DFT results

PET-MAD-S 1.6 (machine-learned potential) gives an YZrHCl(11-20) slab (R3m) (7.0 Å thick film) a surface energy per unit area of 0.9 J/m².